MgRh5Zn4 in P4/mmm by r2SCAN → colour CIELAB (L*) 74, colour CIELAB (a*) -1, colour CIELAB (b*) -4, colour CIELAB (C*) 4
ScPd2Ga2 in Pmmn by r2SCAN → colour CIELAB (L*) 77, colour CIELAB (a*) 0.00, colour CIELAB (b*) 9, colour CIELAB (C*) 9
ScAuAl2 in P4/mmm by r2SCAN → colour CIELAB (L*) 78, colour CIELAB (a*) 3, colour CIELAB (b*) 1, colour CIELAB (C*) 3
AlBa$_2$Bi$_2$ in Ibam by r2SCAN+rVV10 → colour CIELAB (L*) 67, colour CIELAB (a*) 2, colour CIELAB (b*) -5, colour CIELAB (C*) 6
Ca$_4$ScTe$_5$ in I4/mmm by r2SCAN+rVV10 → colour CIELAB (L*) 54, colour CIELAB (a*) -2, colour CIELAB (b*) -10, colour CIELAB (C*) 10
Nb$_{12}$RhSn$_3$ in Pmmm by r2SCAN → colour CIELAB (L*) 83, colour CIELAB (a*) 0.00, colour CIELAB (b*) 5, colour CIELAB (C*) 5
CaCo$_2$NSi$_2$ in I4/mmm by r2SCAN → colour CIELAB (L*) 69, colour CIELAB (a*) 0.00, colour CIELAB (b*) 2, colour CIELAB (C*) 2
aurous sulfide in P4/nmm by r2SCAN+rVV10 → colour CIELAB (L*) 63, colour CIELAB (a*) 4, colour CIELAB (b*) -1, colour CIELAB (C*) 4